aminated m-HfO2(001) slab carrying bridge-bonded NH2 (3.8 nm⁻²) and bridge-bonded OH (3.8 nm⁻²), HfCl4 adsorbed on a full inhibitor layer of butanethiol (bound by BuSH + NH2* → C4H9S* + NH3; 3.8 per nm²), less one molecule per cell,, 1.06 nm² cell, gas at 10 Pa
functional: transition-state theory on rev-vdW-DF2//r2SCAN+rVV10
remark: not checked against measurements; the slab has a lower form; with estimated vibrations
log10 θ_eq of the intact molecule at 250 °C, neglecting reactions: 0.0

amorphous SiO2 with 4.1 F per nm², reaction F* + Hf(MeCp)2Me(OMe) → OMe* + Hf(MeCp)2MeF (Hf(MeCp)2Me(OMe) = methoxo(methyl)bis(methylcyclopentadienyl)hafnium), 1.45 nm² cell, gas at 10 Pa
functional: transition-state theory on HSE06-D3(BJ)//r2SCAN+rVV10
remark: r2SCAN+rVV10 missed its lab check on sticking probabilities; a higher saddle may lie on the way; an unconfirmed saddle; from a constrained structure, not a true saddle; one patch of a glass that a learned potential made; the adsorbed molecule has a nearly broken bond; the slab has a lower form
log10 of the net rate per site in s⁻¹ at 150 °C, for this reaction in the absence of competing ones: -3.9
log10 of the net rate per site in s⁻¹ at 250 °C, for this reaction in the absence of competing ones: -4.0
log10 of the net rate per site in s⁻¹ at 350 °C, for this reaction in the absence of competing ones: -4.1
log10 of the net rate per site in s⁻¹ at 450 °C, for this reaction in the absence of competing ones: -4.2

TiN(111) with 1 ML of O in the next N positions and H on 1/3 of the O, holding the O-MoO2Br* left by O-H* + MoO2Br2 → O-MoO2Br* + HBr, reaction MoO2Br* + H2 → MoHO2* + HBr, 0.93 nm² cell
functional: rev-vdW-DF2//r2SCAN+rVV10
remark: not checked against measurements; a lower path may exist; a structure isn't fully relaxed
apparent barrier (transition state vs. separated reactants): 1.64 eV

clean W(110), bis(tert-butylimido)bis(dimethylamido)molybdenum adsorbed on a full inhibitor layer of butanethiol (bound by BuSH → C4H9S* + ½ H2; 6.1 per nm²), less one molecule per cell,, 1.48 nm² cell
functional: transition-state theory on optB88-vdW//r2SCAN+rVV10
remark: not checked against measurements; the reference layer relaxed to a lower form; with estimated vibrations
log10(k_des/s⁻¹) for molecular desorption at 150 °C: 8.5
log10(k_des/s⁻¹) for molecular desorption at 250 °C: 10.7
log10(k_des/s⁻¹) for molecular desorption at 350 °C: 12.1

clean Cu(111), bis(acetylacetonato)dicarbonylruthenium adsorbed on a full inhibitor layer of aniline (bound by aniline → C6H6N* + ½ H2; 5.4 per nm²), less one molecule per cell,, 1.48 nm² cell
functional: r2SCAN+rVV10
remark: not checked against measurements
molecular adsorption energy (negative if bound): -0.56 eV

clean Ru(0001), bis(cyclopentadienyl)cobalt adsorbed on a full inhibitor layer of acetic acid (bound by AcOH → C2H3O2* + ½ H2; 7.6 per nm²), less one molecule per cell,, 1.57 nm² cell, gas at 10 Pa
functional: transition-state theory on optB88-vdW//r2SCAN+rVV10
remark: not checked against measurements; with estimated vibrations
log10 θ_eq of the intact molecule at 250 °C, neglecting reactions: -8.0